Simulation summary

TPSS gives TaNbAu$_2$ (P4/mmm, No. 123) (at the lattice parameters of TaNbPd$_2$) (remark: doubtful) a mean carrier speed at the Fermi energy of 4.419 10⁵ m/s.
PBEsol gives TiAlSb (P4/nmm) (remark: without LO-TO splitting) a highest-frequency Γ mode without LO–TO splitting of 329 cm⁻¹.
SevenNet-l3i5 (machine-learned potential) gives GdScO3 (Pnma) (+3% uniaxial strain along [100], other dimensions held) a lowest zone-centre optic mode frequency (negative when imaginary) of 66.30 cm⁻¹.
r²SCAN+SOC gives Zr$_3$CuAu$_2$Ga$_3$Sn$_3$ (P$\bar{1}$, No. 2) (-3% isotropic strain within the (010) plane) an electronic DOS in a window of about ±0.4 eV centered on the Fermi energy of 0.386 states/eV per atom.
PET-OMAD-S (machine-learned potential) predicts that Ag$_2$HgSiSTe$_3$ (Cm, No. 8) has a G$_H$ of 10.97 GPa, an E$_{Hill}$ of 29.35 GPa, a Poisson's ratio from the Hill-averaged bulk and shear moduli of 0.337, a polycrystalline longitudinal sound velocity of 2.657 km s⁻¹, a S-wave velocity of the polycrystalline material of 1.317 km s⁻¹ and a Debye temperature Θ$_D$ from the average sound velocity of 144.6 K.
PET-MAD-S 1.6 (machine-learned potential) predicts that Zr$_2$P$_2$O (C2/m, No. 12) (-3% isotropic strain within the (100) plane) has an elastic strain energy of 24.83 meV atom⁻¹ and a direction-averaged in-plane stress σ$_{ip}$ (positive for tension) of -7.378 GPa.
SevenNet-0+D3(BJ) (machine-learned potential) predicts that NaGaGe (P6$_3$/mmc, No. 194) (remark: doubtful: it relaxed to a cell whose proportions differ from the given one's by over 8%) has a V/N of 22.0 A^3/atom.
HSE06 gives InGaP$_2$O$_8$ (C2, No. 5) a V/N of 15.8 A^3/atom.
LDA gives Rh$_3$NiAl$_2$ (P4/mmm, No. 123) a magnetic moment of 0.26 μB/atom.
SCAN+rVV10 gives Ti2SbP (P63/mmc) a V/N of 17.7 A^3/atom.
r2SCAN gives MgGa2Si2 (I4/mmm) (on the lattice of MgGa2Al2) an electronic DOS in a window of about ±0.2 eV centered on the Fermi energy of 0.406 states/eV per atom.
RPA@r²SCAN predicts that VMnGa (I4mm, No. 107) has a heat of formation of -0.25 eV atom⁻¹.
RS-DDH predicts that KScO$_2$ (R3m, No. 160) has a theoretical VBM–CBM gap of 6.41 eV.
PBEsol predicts that Al3PAsSb (C2221) (at 3 GPa) has a lowest zone-centre optic mode frequency (negative when imaginary) of 65.42 cm⁻¹, an average lattice thermal conductivity at 300 K of 23.34 W/mK and an orientation-averaged phonon thermal conductivity at 300 K for isotopically pure material of 23.59 W/mK.
PET-MAD-S 1.6 (machine-learned potential) predicts that FeSi-type RuSi (P213) (+1% uniaxial strain along [110]) has a lowest zone-centre optic mode frequency (negative when imaginary) of 136.4 cm⁻¹.
LDA gives AlScZr$_2$ (P4mm, No. 99) a heat of formation of -0.24 eV atom⁻¹.
PBEsol predicts that SnSi$_3$ (Cm, No. 8) has a V/N of 23.2 A^3/atom.
MACE-MPA-0 (machine-learned potential) gives Pd$_2$AuGaSn (P3m1, No. 156) (remark: without LO-TO splitting) a highest-frequency Γ mode without LO–TO splitting of 188 cm⁻¹.
r2SCAN predicts that YAlF$_6$ (Fm$\bar{3}$m, No. 225) (+3% isotropic strain within the (001) plane) has an elastic strain energy of 21.79 meV atom⁻¹ and a direction-averaged in-plane stress σ$_{ip}$ (positive for tension) of 6.880 GPa.
MS0 predicts that AgBC$_4$P$_4$ (P$\bar{4}$3m, No. 215) has a hole effective mass m$_h$* harmonically averaged over directions of 2.218 mₑ.
PET-OMat-S (machine-learned potential) predicts that ZrSc$_7$As$_4$ (I$\bar{4}$2m, No. 121) has a heat of formation of -0.95 eV atom⁻¹.
rev-vdW-DF2 predicts that InAl3TeSe3 (Cm) has a theoretical VBM–CBM gap of 1.02 eV.
rev-vdW-DF2 gives Cr$_2$Rh (Fd$\bar{3}$m, No. 227) a lowest zone-centre optic mode frequency (negative when imaginary) of 149.1 cm⁻¹.
WC predicts that Hf$_2$Ir$_2$BiSb (P$\bar{4}$m2, No. 115) (remark: doubtful: it includes the strain energy of another functional's geometry) has an enthalpy of mixing ΔH$_{mix}$ from the F$\bar{4}$3m end members HfIrSb and HfIrBi of 3.320 meV atom⁻¹.